Simulation summary

NaBeAs (sodium beryllium arsenide) (P63/mmc), (11-20) surface, 7.6 Å thick film | DFT (r2SCAN) | mean nearest-neighbour (NN) spacing 2.358 Å | slab thickness d between the centres of the outermost atoms 6.050 Å | separation of the closest pair of atoms 2.046 Å
NiRhCuAl intermetallic (Pmm2), (110) surface, 4.3 Å thick film | DFT (r2SCAN) | electron work function 4.92 eV
ordered GeS0.5Se0.5 (P21/m) | GLLB-SC | conduction-band effective mass 0.28 m₀
Cu3Zn (P-6m2) | TPSS | calculated bandgap 0.00 eV
(100)-oriented rutile germanium dioxide surface (P42/mnm), 11.2 Å thick film | revPBE | E_vac − E_CBM 6.30 eV
ordered InSe0.5S0.5 (P-3m1), neutral Se vacancy defect, 32 atoms/cell | PBE0 | calculated widest DOS gap near the Fermi level EF 1.637 eV | calculated E_LUMO − E_HOMO 1.637 eV
NbMoSe4 (niobium molybdenum selenide) (P-6m2), neutral Mo vacancy defect, 24 atoms/cell | r2SCAN+D3(BJ) | density of states within about 0.4 eV of the Fermi energy 0.702 states/eV per atom
tantalum pentoxide (Cmmm), +0.8% biaxial strain in the (001) plane | B3LYP+D3(BJ)-ATM | calculated widest DOS gap near the Fermi level EF 3.965 eV | calculated E_LUMO − E_HOMO 3.965 eV; vs observed: unstrained Ta2O5 (phase not stated): band gap = 3.9 eV
CoNi2Si6 (I4/mmm), (100) surface, 7.6 Å film | DFT (PBEsol) | mean nearest-neighbour (NN) spacing 2.301 Å | slab thickness d between the centres of the outermost atoms 5.789 Å | separation of the closest pair of atoms 2.256 Å
In2Al3P4As (Imm2), (100) surface, 8.0 Å film | HSE06@PBE | ionization energy 5.97 eV
ordered Sr0.5Ca0.5TiO3 (I-42m) | DFT (r2SCAN) (remark: doubtful: it includes the strain energy of another functional's geometry) | enthalpy of formation -3.43 eV atom⁻¹
(100)-oriented In3P2Sb surface (Imm2), 8.6 Å thick film | r2SCAN+D3(BJ) (remark: doubtful: it includes the strain energy of another functional's geometry) | surface energy σ 0.69 J/m^2
Ag2CuSn (P21/m) | DFT (PBE) | density of states within about 0.2 eV of the Fermi energy 0.264 states/eV per atom
WMoS3Se (R3m), under -1.5% of biaxial strain in the (0001) plane (on the ordered crystal's own axes) | rSCAN | calculated widest DOS gap near the Fermi level EF 1.005 eV | calculated E_LUMO − E_HOMO 1.005 eV
In5GaSe6 (indium gallium selenide) (Cm) | HSE06@PBE | calculated bandgap 1.06 eV
Au2In3Sn intermetallic (R3m) | PET-OMAD-S (machine-learned potential) | enthalpy of formation -0.22 eV atom⁻¹
ordered Sn0.5Ge0.5Bi2Se4 (Cm) | MACE-MPA-0+D3(BJ) (machine-learned potential) | average volume per atom 27.3 Å³ per atom
(100)-oriented silver thiophosphate surface (Pmn21), 15.1 Å thick film | DFT (PBE) (remark: doubtful: it includes the strain energy of another functional's geometry) | surface energy σ 0.21 J/m^2
Sr3CrN3 (strontium chromium nitride) (P63/m), In-for-Cr substitution, 1/4 substitution | DFT (PBE) | cell length a 7.881 Å | lattice parameter c 5.270 Å | average distance from the dopant site to its 3 nearest neighbors 2.176 Å | atomic volume change ΔΩ/Ω0 1.741 %
HfVN2 (Pmmn), (001) surface, 10.2 Å film | DFT (PBE) | electron work function 3.64 eV
ordered Sn0.25Si0.25Ge0.5 (R3m) | DFT (PBEsol) (remark: doubtful) | density of states within about 0.2 eV of the Fermi energy 0.053 states/eV per atom
rock-salt scandium antimonide | RPBE | density of states within about 0.2 eV of the Fermi energy 0.178 states/eV per atom | average electron speed at the Fermi level 6.573 10⁵ m/s
GeSi2N4 (P21/m), (010) surface, 4.4 Å film | DFT (PBEsol) | ionization energy 5.95 eV
(001)-oriented titanium dioxide surface (Pnma), 9.1 Å thick film | DFT (PBE) | E_vac − E_CBM 4.09 eV; vs observed: TiO2 (phase not stated): electron affinity = 4 eV
(110)-oriented zinc-blende cadmium telluride surface (F-43m), 7.0 Å thick film | DFT (PBE) | E_vac − E_CBM 3.56 eV; vs observed: CdTe (cubic, F-43m): electron affinity = 4.28 eV
(110)-oriented ordered In0.5Ga0.5 surface (Pm-3m), 10.0 Å thick film | DFT-LDA (remark: doubtful: it includes the strain energy of another functional's geometry) | surface energy σ 0.48 J/m^2
ordered NbMo0.5W0.5S2Se2 (Pm) | MACE-MPA-0 (machine-learned potential) (remark: doubtful: it includes the strain energy of another functional's geometry) | enthalpy of formation -0.82 eV atom⁻¹
AuCuSn2 intermetallic (P-3m1), (10-10) surface, 7.3 Å thick film | r2SCAN+rVV10+SOC | electron work function 4.36 eV
HfZrSnSe6 (hafnium zirconium tin selenide) (P312), freestanding sheet, 1L | PET-OMat-S+D3(BJ) (machine-learned potential) | enthalpy of formation -0.86 eV atom⁻¹
(0001)-oriented trigonal tellurium surface, 9.9 Å thick film | hybrid DFT (HSE06) | electron work function 4.77 eV; vs observed: Te (hexagonal, P3121): work function = 4.95 eV
LaFeSi (lanthanum iron silicide) (P4/nmm), Mn-for-Fe substitution, 1/8 substitution | DFT (PBE) | density of states within about 0.4 eV of the Fermi energy 0.883 states/eV per atom | spin polarization ratio near the Fermi energy -12.97 % | total spin magnetic moment of the cell 2.586 μ_B | largest local magnetic moment (spin contribution) 2.138 μ_B
(10-10)-oriented Mg3SSe2 surface (P-3m1), 9.8 Å thick film | HSE06@PBE | calculated bandgap 1.62 eV